Computed values

Within HSE06, Fe substituting for In in cubic indium(III) oxide (in its lowest form at each charge) (remark: the supercell may bias an open shell's anisotropy; not checked against measurements) is found to have a lowest (most negative or least positive) strain derivative of the formation energy among defect orientations, (001) biaxial tension, charge state +1, Fermi level at the valence band maximum of 76 meV/%, a maximum dE_f/dε over defect orientations for biaxial tensile strain in the (001) plane, q = +1, EF at the VBM of 92 meV/%, a dE_f/dε for uniaxial stress ∥ [110] (ε > 0 in tension, q = +1, EF = E_VBM, min. over orientations) of -23 meV/% and a strain coefficient of the formation energy (tension positive) for uniaxial loading along [110] with free lateral relaxation, most positive over orientations, charge +1, Fermi level at EV of 79 meV/%.

Within r²SCAN+rVV10, pseudomorphic Os on Nb(100) (2 monolayers) is found to have a work function, φ of 4.88 eV, a shortest interfacial bond length to substrate Nb of 2.83 Å, a net Bader charge per atom of the first layer of -0.52 e, a magnitude of the Hirshfeld spin moment per top-layer atom of 0.00 μ_B and a surface d-band center vs. EF, top layer of -1.68 eV.

the perovskite compound GdScO₃ ((001) film at 0% biaxial strain, space group Pnma, pseudocubic axes a ≤ b, single domain at 0 K and fixed strain) was studied in r²SCAN+rVV10 with PBEsol's Born charges and ε∞ (remark: not checked against measurements; functionals give different space groups), where its average total (electronic + ionic) dielectric constant equals 24.5, its total (electronic + ionic) out-of-plane dielectric constant equals 23.3, its static εr (E ∥ a) equals 23.1, its static εr along b equals 27.1 and its εc(0) equals 23.2.

the polar o-phase of HfO₂ (Pca2_1) with Si substituting 3.12% of the cations and 1.56% of the O sites left vacant without charge compensation (stress-free, one quasi-random Hf31SiO63 cell, uniform polarization reversal with the polar and spacer layers swapping roles) was studied in LDA (remark: not checked against measurements), where its reaction energy of polarization switching, E_final − E_initial, without dopant rearrangement equals 27.3 meV per formula unit and its Ps = ΔP/2 along the c axis equals 53.0 μC cm⁻².

Within ωB97M-V//ωB97X-D3(BJ), gaseous TaF3 (name: tantalum trifluoride) is found to have a cation relaxation energy (E_relaxed − E_neutral geometry) of -0.11 eV and an anion relaxation energy (E_relaxed − E_neutral geometry) of -0.42 eV.

Within r²SCAN+rVV10, a free-standing (100) film of 8 cation layers cut from tetragonal (P42/nmc) Hf0.5Zr0.5O2 (indexed on a 3.6 × 3.6 × 5.2 Å cell, Hf and Zr in alternate planes, with 3 × (O replaced by NH) on each face per 37 Å² cell) (remark: not checked against measurements; it may have no barrier to the lower form; only metastable) is found to have a mean bond length of N bound to 4 cations (inside the film) of 2.17 Å and a mean Bader charge of N bound to 4 cations (inside the film) of -1.68 e.

Methoxo(methyl)bis(methylcyclopentadienyl)hafnium adsorbed on a full inhibitor layer of bis(dimethylamino)dimethylsilane (bound by SiMe2(NMe2)2 + H* → SiC4H12N* + C2H7N; 2.1 per nm²), less one molecule per cell, on amorphous SiO₂ surface with an OH density of 4.1 nm⁻² (1.45 nm² cell) was studied in optB88-vdW//r²SCAN+rVV10 (remark: not checked against measurements; one patch of a glass that a learned potential made; the reference layer relaxed to a lower form; the slab has a lower form), where its molecular adsorption energy (negative if bound) equals -1.25 eV.

the antiphase boundary on (0 0 1) with displacement vector 1/2[1 -1 0] in L12 Al3Sc was studied in PBEsol (remark: not checked against measurements), where its APB formation energy per unit area equals 0.340 J m-2.

Within r2SCAN, an O atom (neighbours Zn at 1.93 Å (which has 3 O), Zn at 1.94 Å (4 O), Zn at 2.01 Å (4 O), In at 2.26 Å (6 O); 3.41 Å from the defect) at an O vacancy holding one H (charge -1; as H on metal; the missing O was bonded to 2 Ga and 1 Zn; nearest metals Ga at 1.8 Å, Ga at 1.9 Å, Zn at 2.4 Å, Zn at 3.1 Å and Zn at 3.3 Å) in amorphous InGaZnO4 of low density (5.24 g/cm³) (remark: such values missed their lab check; a learned potential made the glass; metals trap two of the electrons, and in HSE06 such forms are almost never as stable as charge +1) is found to have a nuclear quadrupole coupling constant C_Q of ¹⁷O of 1.72 MHz and an electric field gradient asymmetry parameter of 0.59.

Within ωB97M(2)//PBE0-D3(BJ), the gas-phase reaction Ga(NMe2) → Ga + NMe2 (remark: not checked against measurements) is found to have a bond dissociation enthalpy (BDE) at 298 K of 310.4 kJ mol⁻¹.

Within transition-state theory on r²SCAN+rVV10, the reaction Hf(NO3)4 → Hf(NO3)3* + NO3* on amorphous MoO3 with 4.1 OH per nm² (a model of molybdenum's native oxide) (1.46 nm² cell, gas at 10 Pa) (remark: this method missed its lab check on sticking probabilities; a higher saddle may lie on the way; an unconfirmed saddle; an upper limit; one patch of a glass that a learned potential made; with estimated vibrations) is found to have a log₁₀ of the Arrhenius prefactor for the surface reaction starting from the adsorbed state, in s⁻¹, at 250 °C of 14.1 and a log10[k(250 °C)/s⁻¹] for the adsorbed precursor state reacting of 0.5.

An O atom (bonded to 1 In and 3 Ga; 3.96 Å from the defect) at interstitial H (charge -1; as H on metal; nearest metals In at 1.9 Å, In at 1.9 Å, Ga at 2.5 Å, Ga at 2.6 Å and In at 3.2 Å) in amorphous ternary oxide containing indium and gallium in a mole ratio of 2 to 1 was studied in r2SCAN (remark: such values missed their lab check; a learned potential made the glass; usually not the lowest form at this charge; includes a lasting rearrangement of the glass), where its nuclear quadrupole coupling constant C_Q of ¹⁷O equals 1.43 MHz and its electric field gradient asymmetry parameter equals 0.26.

Within HSE06, a Si vacancy near the SiO₂/Si(001) interface (model 3) (3.3 Å into the Si from interface 2, at a site bonded to 4 Si) (remark: one site in one model; the defect moves or rebonds away from this site) is found to have a total spin moment in charge state 0 of 0.00 μ_B and a minimum Si–Si distance across the vacancy (q = 0) of 2.48 Å.

an unsupported (010) nanosheet comprising 2 cationic layers of orthorhombic Pca21-HfO₂ (polar axis c, with 2 H2O taken up on each face per 26 Å² cell) was studied in r²SCAN+rVV10 (remark: not checked against measurements), where its cation interlayer relaxation Δd_1,2 vs. bulk (counted from the surface inward, top and bottom averaged) equals -1.0 %.

NbOI₂-structured monolayer NbOBr₂ (at -4% biaxial strain, relaxed from a polar start) was studied in PBEsol with spin-orbit coupling (remark: not checked against measurements; it has no polar well), where its absolute S-point VBM position (referenced to the vacuum above) equals -5.622 eV and its CBM energy at the Γ point referenced to the top-surface vacuum level equals -4.939 eV.

NO on Ir(111) was studied in detailed balance with unit sticking on RPBE//rev-vdW-DF2 (remark: the same calculation in rev-vdW-DF2 missed its lab check on binding energies), where its common logarithm of the desorption rate coefficient k_des in s⁻¹ at 200 °C equals 0.9, its common logarithm of the desorption rate coefficient k_des in s⁻¹ at 300 °C equals 3.7 and its common logarithm of the desorption rate coefficient k_des in s⁻¹ at 400 °C equals 5.6.